DFT (LDA) gives the (110) surface of VCr2Mn3 (P4/mmm) (9.9 Å film) (remark: doubtful: it includes the strain energy of another functional's geometry) a surface energy of 3.3 J m-2. DFT-r2SCAN predicts that a (100)-oriented surface of orthorhombic Rb₂TlBr₃ (Immm) (d_slab = 9.5 Å) has a surface energy of 0.2 J m-2. DFT-r2SCAN predicts that the (110) surface of Cs2LiFeCl6 (Fm-3m) (10.6 Å film) (remark: not the ground state) has a surface energy of 0.2 J m-2. DFT-PBEsol predicts that a (110)-oriented surface of cubic RuPtP (F-43m) (d_slab = 7.8 Å) has a surface energy of 2.0 J m-2. DFT-HSE06 gives a (11-20)-oriented surface of rhombohedral InAl₃As₃Sb (R3m) (d_slab = 6.3 Å) a surface energy of 0.7 J m-2. DFT-PBEsol predicts that a (110)-oriented surface of orthorhombic Ta₂MoN₃ (Pmc2₁) (d_slab = 8.2 Å) has a surface energy of 2.5 J m-2. DFT-HSE06 predicts that a (10-10)-oriented surface of hexagonal Y₃NiGa₃Si₂ (P-62m) (d_slab = 11.8 Å) (remark: doubtful: it includes the strain energy of another functional's geometry) has a surface energy of 1.1 J m-2. DFT-r2SCAN gives a (010)-oriented surface of monoclinic GaAlAsSb (Cm) (d_slab = 8.0 Å) a surface energy of 0.4 J m-2. MS1 gives a (110)-oriented surface of tetragonal HfV₂WN₂ (P4mm) (d_slab = 6.5 Å) (remark: doubtful: it includes the strain energy of another functional's geometry) a surface energy of 2.0 J m-2. DFT (LDA) gives a (311)-oriented surface of L12 TiPd₃ (Pm-3m) (d_slab = 4.7 Å) (remark: doubtful: it includes the strain energy of another functional's geometry) a surface energy of 2.4 J m-2. BEEF-vdW gives the (010) surface of Ba3TcO6 (C2/m) (12.0 Å film) (remark: doubtful: it includes the strain energy of another functional's geometry) a surface energy of 0.6 J m-2. DFT (LDA) gives a (110)-oriented surface of tetragonal Hf₂MoPd (P4/mmm) (d_slab = 9.3 Å) (remark: doubtful: it includes the strain energy of another functional's geometry) a surface energy of 2.3 J m-2. DFT-r2SCAN predicts that the (11-20) surface of Zn2InSb2 (P-3m1) (4.3 Å film) has a surface energy of 0.4 J m-2. DFT-r2SCAN gives the (100) surface of KHBr2 (I4/mcm) (7.3 Å film) a surface energy of 0.1 J m-2. DFT-PBEsol predicts that a (10-10)-oriented surface of trigonal Ta₂W (P-3m1) (d_slab = 7.9 Å) has a surface energy of 3.3 J m-2. DFT-HSE06 gives a (101)-oriented surface of tetragonal Ir₄CuAl₅ (P4/mmm) (d_slab = 8.8 Å) (remark: doubtful: it includes the strain energy of another functional's geometry) a surface energy of 2.9 J m-2. DFT-HSE06 gives a (010)-oriented surface of orthorhombic MoInO₄ (Cmmm) (d_slab = 13.6 Å) (remark: doubtful: it includes the strain energy of another functional's geometry) a surface energy of 0.7 J m-2. r²SCAN+SOC gives the (100) surface of PtPd3P (C2/m) (10.9 Å film) (remark: doubtful: it includes the strain energy of another functional's geometry) a surface energy of 1.5 J m-2. DFT-PBEsol predicts that a (100)-oriented surface of monoclinic Zr₃FeCu (C2/m) (d_slab = 11.8 Å) has a surface energy of 1.9 J m-2. DFT-HSE06 gives a (100)-oriented surface of tetragonal Sr₂ScO₃Cl (P4/nmm) (d_slab = 6.1 Å) a surface energy of 0.8 J m-2. DFT-r2SCAN predicts that a (100)-oriented surface of tetragonal Hf₂Zn (I4/mmm) (d_slab = 11.2 Å) has a surface energy of 2.1 J m-2. HSE12s gives a (010)-oriented surface of monoclinic Ca₃Pd₂Sn₃ (C2/m) (d_slab = 11.5 Å) (remark: doubtful: it includes the strain energy of another functional's geometry) a surface energy of 1.1 J m-2. DFT-r2SCAN predicts that the (010) surface of Zr2Ta2MoC5 (Imm2) (4.5 Å film) has a surface energy of 1.6 J m-2. WC predicts that a (001)-oriented surface of monoclinic AuSn₃Sb (P2₁/c) (d_slab = 12.0 Å) (remark: doubtful: it includes the strain energy of another functional's geometry) has a surface energy of 0.5 J m-2.